DFT results

* aluminum substituting for nickel at the Σ9 (221)[1-10] symmetric tilt grain boundary in CsCl-type NiAl, nickel site, 1.3 Å from the GB plane, single antisite in a boundary cell of 0.74 nm²: r²SCAN (remark: not checked against measurements) segregation energy relative to a substitutional site in bulk NiAl (negative = favorable segregation) -1.17 eV